Simulation summary

Task: estimate the r²SCAN result for LiSbO₃ (Pnna).
Answer: electron effective mass along [001] 0.39 m_0, electron m* (∥ a) 0.42 m_0 and electron effective mass along b 0.56 m_0

Q: What does r²SCAN+U+rVV10 give for FeSeBr7 (Pc)?
A: The effective mass m_n* for electrons 21° away from [101] is 1.6 m_0 and the electron effective mass along b is 4.6 m_0.

Task: estimate the r²SCAN+rVV10 result for C11H8N2S (P21).
Answer: electron m* (∥ a) 2.1 m_0, electron effective mass along b 6.4 m_0 and effective mass of electrons along the ab-plane normal 7.0 m_0

Q: What does r²SCAN give for Sr₃U₄N₉ (R3)?
A: The m_e* in the ab plane is 17 m_0 and the electron effective mass along [001] is 8.8 m_0.